Crystal & Case & Method & Remark & Result \\
\hline
polar orthorhombic (Pca21) HfO$_2$ with Al on 12.5% of the cation sites and compensating vacancies on 3.12% of the O sites & unstressed, disorder represented by a single Hf$_{28}$Al$_4$O$_{62}$ quasirandom cell & r²SCAN & not checked against measurements; a more distorted form of the stress-free polar phase is lower & theoretical band gap (counting any defect levels) 4.43 eV \\
Pca2₁ HfO$_2$ with an uncompensated oxygen-vacancy concentration of 1.56% of the O sublattice & (111) film at +2% biaxial strain, Hf32O63 cell, uniform polarization reversal through the tetragonal structure & HSE06 on r²SCAN+rVV10 geometries & - & theoretical band gap (at the transition state) 2.69 eV \\
polar orthorhombic (Pca21) Hf$_{0.5}$Zr$_{0.5}$O$_2$ with Gd on 6.25% of the cation sites and compensating vacancies on 1.56% of the O sites & (001) layer under equibiaxial strain of +3%, one Hf$_{15}$Zr$_{15}$Gd$_2$O$_{63}$ special quasi-random cell, domain-wall-free switching through Pbcm with oxygen displaced across the cation layers & HSE06 on r²SCAN+rVV10 geometries & 4f levels left out & theoretical band gap (at the transition state) 4.53 eV \\
the 180° domain wall on (010) in polar orthorhombic (Pca21) ZrO2 & with the tetragonal pattern kept and the polar layers shifted by half a cell, strained across the polar axis by 0% along a and +3% along b & HSE06 on r²SCAN+rVV10 geometries & not checked against measurements & theoretical band gap (of a single domain, on the supercell's k-mesh) 5.44 eV; theoretical band gap (with the walls, on the supercell's k-mesh) 5.42 eV; valence-band edge shift with respect to the single domain 0.03 eV; ΔE$_{CBM}$ (vs. single domain) 0.01 eV \\
perovskite-type SrTiO$_3$ in which zirconium replaces 1 of the titanium atoms in 8 formula units & stress-free, space group R3 & DD-PBE0 on r²SCAN+rVV10 geometries & not checked against measurements & theoretical band gap 3.81 eV \\
polar orthorhombic (Pca2_1) HfO$_2$, Al on 6.25% of cation sites, Si on 3.12% of cation sites, compensating O vacancies on 1.56% of O sites & unstressed, disorder represented by a single Hf$_{29}$Al$_2$SiO$_{63}$ quasirandom cell & HSE06 on r²SCAN+rVV10 geometries & not checked against measurements & theoretical band gap (counting any defect levels) 5.50 eV \\
wurtzite GaN with In on 33.3% of the cation sites & (0001) film at -3% biaxial strain, one quasi-random Ga32In16N48 cell, uniform polarization reversal through the layered hexagonal structure & HSE06 on r²SCAN+rVV10 geometries & - & theoretical band gap (at the transition state) 1.94 eV \\
AbC/AcB structure of antiparallel (AP) bilayer HfS$_2$ & 1 GPa out-of-plane compression, bottom-to-top site notation, anions capitalized & HSE06 on r²SCAN+rVV10 geometries & not checked against measurements & theoretical band gap 2.03 eV \\